Simulation summary

compound  case  functional  remark  sum of O atomic spin populations [electrons]  sum of Y atomic spin populations [electrons]  sum of Zr atomic spin populations [electrons]
cubic yttrium(III) oxide  pair made of a Zr atom occupying an Y lattice site and an Y vacancy (ZrY–VY), defect charge -1, S = 1/2, Y positions (6 × O, d_avg = 2.28 Å) and (6 × O, d_avg = 2.28 Å), ~C1 point symmetry  r²SCAN on HSE06 geometries  this charge is never the stable one  1.03  -0.03  0.00